Crystal & Space group & System & Theory & Remark & Calculated band-gap energy [eV] \\
\hline
GaAl2P3 & P3m1 & at 2 GPa & DFT-HSE06 & - & 2.2 \\
TaTiC & Cm & - & DFT-HSE06 & - & 0.0 \\
Ag2Al5 & C2/m & - & DFT-HSE06 & - & 0.0 \\
HfZrRuZn & I4/mmm & - & DFT-HSE06 & - & 0.0 \\
CuAgZnGeS4 & I-4 & - & DFT-HSE06 & - & 1.6 \\
Ag4IrCu & I422 & on the lattice of Mg4IrCu & BEEF-vdW & - & 0.0 \\
Ag2N2C2SO & Pm & - & r²SCAN+D3(BJ) & - & 2.3 \\
Ga2Al2In3P7 & Imm2 & - & DFT (LDA) & doubtful: the result may owe much to the strain of another method's geometry & 1.2 \\